monoclinic Al4 Ga1 In1 N6 (Cm) by DFT-PBEsol => minimum distance from In to its nearest neighbors 2.095 Å, maximum distance from In to its first-shell neighbors 2.124 Å
InBNSb (Cm) by PBE+D3(BJ) => minimum distance from In to its nearest neighbors 2.281 Å, maximum distance from In to its first-shell neighbors 2.386 Å
monoclinic ordered In0.25Ga0.5Al0.25Sb (Cm) by DFT-PBEsol => minimum distance from In to its nearest neighbors 2.775 Å, maximum distance from In to its first-shell neighbors 2.806 Å
YSc4In2N7 (Cm) by DFT-PBEsol => minimum distance from In to its nearest neighbors 2.239 Å, maximum distance from In to its first-shell neighbors 2.372 Å
monoclinic ordered In0.5Ga0.5N (Cm) by DFT-PBEsol => minimum distance from In to its nearest neighbors 2.108 Å, maximum distance from In to its first-shell neighbors 2.175 Å
monoclinic Ga1 In4 N6 Sc1 (C2/m) by DFT-PBEsol => minimum distance from In to its nearest neighbors 2.281 Å, maximum distance from In to its first-shell neighbors 2.361 Å
monoclinic Al2 As3 Ga1 In3 P3 (Cm) by DFT-PBEsol => minimum distance from In to its nearest neighbors 2.523 Å, maximum distance from In to its first-shell neighbors 2.631 Å
monoclinic Ag1 In5 Te8 (C2) by DFT-PBEsol => minimum distance from In to its nearest neighbors 2.768 Å, maximum distance from In to its first-shell neighbors 2.873 Å
monoclinic In1 N5 Sc3 Y1 (Cm) by DFT (LDA) => minimum distance from In to its nearest neighbors 2.253 Å, maximum distance from In to its first-shell neighbors 2.418 Å
monoclinic Cu2 In1 O4 Sc1 (C2/m) by DFT-PBEsol => minimum distance from In to its nearest neighbors 2.166 Å, maximum distance from In to its first-shell neighbors 2.193 Å
monoclinic ordered Sc0.5In0.25Al0.25N (C2/m) by DFT-PBE => minimum distance from In to its nearest neighbors 2.273 Å, maximum distance from In to its first-shell neighbors 2.304 Å
InAg7O4 (C2/m), at 20 GPa by DFT-PBE (remark: doubtful) => minimum distance from In to its nearest neighbors 2.186 Å, maximum distance from In to its first-shell neighbors 2.186 Å
monoclinic Al5 In1 (P2/m) by DFT-PBE => minimum distance from In to its nearest neighbors 2.968 Å, maximum distance from In to its first-shell neighbors 3.066 Å
Sc3In2Al3N8 (Cm) by DFT-PBE => minimum distance from In to its nearest neighbors 2.241 Å, maximum distance from In to its first-shell neighbors 2.360 Å
monoclinic In3 N6 Sc2 Y1 (Cm) by DFT-PBE => minimum distance from In to its nearest neighbors 2.309 Å, maximum distance from In to its first-shell neighbors 2.407 Å
monoclinic Al3 In2 N7 Sc2 (Cm) by DFT-PBEsol => minimum distance from In to its nearest neighbors 2.206 Å, maximum distance from In to its first-shell neighbors 2.353 Å
monoclinic ordered InGa0.5Al0.5O3 (Cm) by DFT-PBEsol => minimum distance from In to its nearest neighbors 2.014 Å, maximum distance from In to its first-shell neighbors 2.539 Å
monoclinic Al2 Ga1 In3 N6 (Cm) by DFT-PBEsol => minimum distance from In to its nearest neighbors 2.083 Å, maximum distance from In to its first-shell neighbors 2.202 Å
In2AlPAs2 (Cm) by DFT (LDA) => minimum distance from In to its nearest neighbors 2.529 Å, maximum distance from In to its first-shell neighbors 2.613 Å
monoclinic ordered In0.875Al0.125N (Pm) by DFT-r2SCAN => minimum distance from In to its nearest neighbors 2.130 Å, maximum distance from In to its first-shell neighbors 2.256 Å
monoclinic Al3 Ga2 In1 N6 (Cm) by DFT-PBE => minimum distance from In to its nearest neighbors 2.102 Å, maximum distance from In to its first-shell neighbors 2.151 Å